* KTlCdSnTe₄(001) slab (I222, No. 23), 12.7 Å film: HSEsol electron affinity 4.10 eV
* V3Cr4 (R3m), Ti substituting for V (site 1 of 3), 1 in 12: DFT-r2SCAN lattice constant a 4.078 Å, lattice constant c 17.68 Å, mean distance from the doped site to its 14 nearest neighbours 2.693 Å, change in volume per atom 0.846 %